{"compound": "antiperovskite La3InN", "method": "DFT (PBEsol)", "remark": "without LO-TO splitting", "maximum zone-center phonon frequency (no LO-TO splitting) [cm⁻¹]": 313}
{"compound": "SnO", "space_group": "I4/m", "system": "biaxially strained by +2.4% in the (100) plane", "method": "r2SCAN+rVV10", "effective mass of electrons [mₑ]": 0.71}
{"compound": "FeNi2Au", "space_group": "R-3m", "system": "biaxially strained by +1.5% in the (0001) plane", "method": "PBEsol+DMFT", "highest long-lived on-site d-electron moment in the paramagnetic (PM) phase [Bohr magnetons]": 2.629, "maximum short-time (τ = 0) d-shell moment [Bohr magnetons]": 2.819}
{"compound": "simple cubic Bi", "method": "DFT-LDA", "average DOS within approximately ±0.2 eV of the Fermi level [states/eV per atom]": 0.531, "average Fermi velocity [10⁵ m/s]": 17.48}
{"compound": "KRhSe2", "space_group": "R-3m", "system": "[0001] axis strained by +2%, remaining dimensions unchanged", "method": "r2SCAN meta-GGA", "effective mass of electrons [mₑ]": 0.33}
{"compound": "Cd2HgS2Te", "space_group": "Cm", "system": "under an applied pressure of 3 GPa", "method": "HSE06 hybrid DFT", "computed band gap E_g [eV]": 1.03}
{"compound": "ordered CsSrP0.5As0.5", "space_group": "P4mm", "method": "r2SCAN meta-GGA", "bulk modulus [GPa]": 20}
{"compound": "Pd3Si", "space_group": "Pm-3m", "system": "lattice parameters set to Ni3Si values", "method": "r2SCAN meta-GGA", "bulk modulus [GPa]": 776}
{"compound": "V3Se4Te2", "space_group": "P-6m2", "method": "PBEsol+SOC", "average DOS within approximately ±0.2 eV of the Fermi level [states/eV per atom]": 0.597, "max. atomic spin moment m_s [Bohr magnetons]": 0.874, "largest single-atom μ_orb (magnitude) [Bohr magnetons]": 0.022}
{"compound": "ordered CdS0.25Te0.75", "space_group": "P-43m", "system": "lattice parameters set to Hg4STe3 values", "method": "TASK", "directionally averaged hole effective mass (harmonic mean) [mₑ]": 0.295}
{"compound": "PtInSi", "space_group": "P4/nmm", "method": "DFT (PBEsol)", "atomic volume [Å3/atom]": 18.5}
{"compound": "Ga2AlB2N5", "space_group": "Imm2", "system": "applied [010]–[001] shear of +3.6%", "method": "DFT-LDA", "computed smallest valence-to-conduction band gap at the same k-point [eV]": 2.914}
{"compound": "ZrPd5In", "space_group": "P4/mmm", "method": "MACE-MPA-0 (machine-learned potential)", "lowest q = 0 optical phonon frequency ν_opt (minus sign if imaginary) [cm⁻¹]": 91.34}
{"compound": "KCuC2N2", "space_group": "R-3m", "method": "TASK", "remark": "doubtful", "directionally averaged hole effective mass (harmonic mean) [mₑ]": 7.337}
{"compound": "KIn3I4", "space_group": "Cmmm", "method": "r2SCAN-L", "atomic volume [Å3/atom]": 43.2}
{"compound": "KZnAs", "space_group": "P6_3/mmc", "system": "lattice parameters set to RbZnAs values", "method": "HSE06 hybrid DFT", "effective mass of electrons [mₑ]": 0.09}
{"compound": "LaZr7Si8", "space_group": "Cm", "method": "PET-OMAD-S (machine-learned potential)", "G_Hill [GPa]": 76.22, "polycrystalline Young's modulus (Hill) [GPa]": 190.4, "Hill-averaged Poisson ratio": 0.249, "longitudinal sound velocity v_l (polycrystalline) [km s⁻¹]": 6.307, "polycrystalline shear wave velocity [km s⁻¹]": 3.647, "Debye temperature Θ_D from the average sound velocity [K]": 458.6}
{"compound": "VHg5Ag2", "space_group": "I4/mmm", "method": "r2SCAN meta-GGA", "atomic volume [Å3/atom]": 20.1}
{"compound": "CrMg6", "space_group": "Fm-3m", "method": "DFT (PBEsol)", "remark": "not the ground state", "lowest q = 0 optical phonon frequency ν_opt (minus sign if imaginary) [cm⁻¹]": -43.60}
{"compound": "InB5P3Sb3", "space_group": "P3m1", "method": "r2SCAN-L", "atomic volume [Å3/atom]": 17.2}
{"compound": "Ni5Si", "space_group": "C2/m", "method": "DFT (PBEsol)", "formation energy [eV atom⁻¹]": -0.33}
{"compound": "Rb3Cl2Br", "space_group": "P-3m1", "method": "PBEsol+D3", "bulk modulus [GPa]": 15}
{"compound": "Ti2Cr6C4AsP3", "space_group": "Cm", "method": "DFT (PBEsol)", "net magnetization [μB per atom]": 0.17}
{"compound": "AlMo8", "space_group": "I4/mmm", "method": "DFT (PBEsol)", "computed band gap E_g [eV]": 0.00}